With BLYP, we obtain for InAlB2Sb3P (Pmm2) a DOS within ~0.4 eV of E<sub>F</sub> of 0.217 states/eV per atom.

With WC, we obtain for Rh3Al (P4/mbm) (on the lattice of Pd3Al) a DOS within ~0.4 eV of E<sub>F</sub> of 0.982 states/eV per atom.

When CoNi3 (Fm-3m) is measured, the ordered moment is 1.9 μB (for Co, neutron diffraction). With vdW-DF2, we obtain for L12 CoNi<sub>3</sub> (Pm-3m) a DOS within ~0.4 eV of E<sub>F</sub> of 1.368 states/eV per atom, an electron spin polarization in an energy window around E<sub>F</sub> of -75.83 % and a largest atomic spin magnetic moment of 1.646 Bohr magnetons.

Calculations on SnGaMn (I4mm) with LAK yield a DOS within ~0.4 eV of E<sub>F</sub> of 0.464 states/eV per atom and a largest atomic spin magnetic moment of 3.844 Bohr magnetons.

With HSE, we obtain for CaRhN (P4/mmm) a DOS within ~0.4 eV of E<sub>F</sub> of 0.293 states/eV per atom.

Calculations on Ir<sub>4</sub>CaSrGe<sub>4</sub> (Cmmm) with DFT-LDA yield a DOS within ~0.4 eV of E<sub>F</sub> of 0.298 states/eV per atom and a SrIr<sub>2</sub>Ge<sub>2</sub>–CaIr<sub>2</sub>Ge<sub>2</sub> mixing energy (I4/mmm endmembers as reference) of 2.956 meV/atom.

With GGA-PBEsol, we obtain for Nb<sub>3</sub>TiZr<sub>4</sub>Ge<sub>4</sub> (I-42m) a DOS within ~0.4 eV of E<sub>F</sub> of 0.564 states/eV per atom, a Voigt–Reuss–Hill shear modulus of 61.77 GPa, an E<sub>Hill</sub> of 163.3 GPa, a highest Γ-point phonon frequency of the simulation cell of 316.5 cm-1, an isotropic Poisson ratio (VRH) of 0.322 and a polycrystalline P-wave velocity of 5.588 km/s.

Calculations on In2B6N5P3 (P3m1) with GGA-PBEsol yield a DOS within ~0.4 eV of E<sub>F</sub> of 0.069 states/eV per atom.

Calculations on Cu2SnGeAs4 (I-4) with rVV10 yield a DOS within ~0.4 eV of E<sub>F</sub> of 0.435 states/eV per atom.

Calculations on Nb<sub>2</sub>CrCN<sub>2</sub> (Immm) with r²SCAN yield a DOS within ~0.4 eV of E<sub>F</sub> of 0.401 states/eV per atom and a largest atomic spin magnetic moment of 2.462 Bohr magnetons.

With optB88-vdW, we obtain for Rh<sub>4</sub>Zr<sub>4</sub>Zn<sub>3</sub>Mg (I4mm) (-2.4% uniaxial deformation along [001]) a DOS within ~0.4 eV of E<sub>F</sub> of 0.617 states/eV per atom.

With r²SCAN, we obtain for Bi<sub>10</sub>SrBa (C2/m) (remark: doubtful: it relaxed to a cell whose proportions differ from the given one's by over 8%) a DOS within ~0.4 eV of E<sub>F</sub> of 0.425 states/eV per atom and a highest Γ-point phonon frequency of the simulation cell of 128.5 cm-1.

With optB88-vdW, we obtain for Y3Sb2Se (C2/m) a DOS within ~0.4 eV of E<sub>F</sub> of 0.333 states/eV per atom.

Calculations on La3Cd2 (I4/mmm) with r²SCAN yield a DOS within ~0.4 eV of E<sub>F</sub> of 1.091 states/eV per atom and a highest Γ-point phonon frequency of the simulation cell of 115.7 cm-1.

Calculations on NiNb (P4/nmm) with GGA-PBEsol yield a DOS within ~0.4 eV of E<sub>F</sub> of 0.724 states/eV per atom.

Calculations on Hf<sub>3</sub>FeMn<sub>2</sub>Sb<sub>6</sub> (P-31m) with AM05 yield a DOS within ~0.4 eV of E<sub>F</sub> of 0.717 states/eV per atom, an electron spin polarization in an energy window around E<sub>F</sub> of -19.91 % and a largest atomic spin magnetic moment of 3.541 Bohr magnetons.

With MS2, we obtain for Fe<sub>2</sub>BaP<sub>2</sub> (I4/mmm) a DOS within ~0.4 eV of E<sub>F</sub> of 0.582 states/eV per atom.

Calculations on Sn<sub>4</sub>Ni (Fmmm) with GGA-PBEsol yield a DOS within ~0.4 eV of E<sub>F</sub> of 0.477 states/eV per atom.

With DFT-LDA, we obtain for TiZrSi (P4/nmm) a DOS within ~0.4 eV of E<sub>F</sub> of 0.858 states/eV per atom.

With WC, we obtain for SnRh<sub>3</sub> (Fmmm) a DOS within ~0.4 eV of E<sub>F</sub> of 1.102 states/eV per atom.

With r²SCAN, we obtain for Zn7STe6 (R-3m) (remark: doubtful) a DOS within ~0.4 eV of E<sub>F</sub> of 0.330 states/eV per atom.

Calculations on PbGe<sub>9</sub>Si<sub>2</sub> (P3m1) with DFT-LDA yield a DOS within ~0.4 eV of E<sub>F</sub> of 0.154 states/eV per atom.

With r²SCAN+SOC, we obtain for Cd3Pt2Au (P4/mmm) a DOS within ~0.4 eV of E<sub>F</sub> of 0.274 states/eV per atom.

With rev-vdW-DF2, we obtain for SnPt2Se6 (R-3) a DOS within ~0.4 eV of E<sub>F</sub> of 0.168 states/eV per atom.